Calculated properties

Co(CO)3(NO)* on Co/Si-terminated CoSi(100) precovered with 3.4 CO/nm², cell cross-section 1.17 nm^2 | rev-vdW-DF2 (remark: an adsorbed state may be short-lived; it may split as it lands) | d(Co_ads–Si_surf), shortest 2.30 angstrom | minimum Co-Co bond length between adsorbate and surface 2.68 angstrom | d(C_ads–Co_surf), shortest 1.82 angstrom | d(N_ads–Co_surf), shortest 1.85 angstrom | d(O_ads–Si_surf), shortest 1.80 angstrom | longest Co-C bond length in the adsorbate 2.14 angstrom